Calculated properties

Calculations on bulk diffusion of fluorine in bcc molybdenum with DFT-PBEsol (remark: the same calculation in r2SCAN missed its lab check) yield an energy of substitutional F relative to the lowest-energy F configuration there of 0.00 eV and a ΔE(F_i) relative to the most stable F state there of 0.41 eV.

Calculations on F diffusion along the Σ3 (112)[1-10] symmetric tilt grain boundary in bcc W with RPBE (remark: the same calculation in r2SCAN missed its lab check) yield an energy of substitutional F relative to the lowest-energy F configuration there of 0.00 eV and a ΔE(F_i) relative to the most stable F state there of 0.48 eV.